| Crystal | Symmetry | Case | Functional | Remark | Result |
|---|---|---|---|---|---|
| intermetallic CuZn3Ga | Cmcm | - | MS1 | doubtful: it includes the strain energy of another functional's geometry | ΔE_f -0.04 eV/atom |
| KBiSTe | R3m | (11-20) surface, 8.6 Å thick layer | r2SCAN meta-GGA | - | surface formation energy 0.28 J m⁻² |
| Hg2Mg7ZnSe2Te8 | Cm | - | r2SCAN meta-GGA | - | harmonic average of the effective mass of holes over crystal directions 0.265 m₀ |
| cobalt silicide Co3Si | P6_3/mmc | Ti_Si defect, substitution level 1/6 | mBEEF | - | substitution energy E_sub 0.44 eV |